Calculated properties

adsorbate-free Mo(110), C atom (bonded to H, 2 C and Hf; C-C 1.41 to 1.42 Å, C-Hf 2.53 Å; one of 5 alike) of intact adsorbed HfCp2Me2, surface concentration Γ = 0.89 nm⁻² by r2SCAN on r2SCAN+rVV10 geometries (remark: partly dissociated, with a bond stretched by over 18%; at best metastable, as a reacted form is lower) -> ground-state Bader charge of C -0.12 e, Bader charge of C with the core hole (hole charge included) -1.28 e, change in adsorbate Bader electron population from the ground state to the core-hole state (overestimates electron transfer) 0.82, highest minus lowest initial-state C 1s core-level shift (CLS) among like atoms 0.16 eV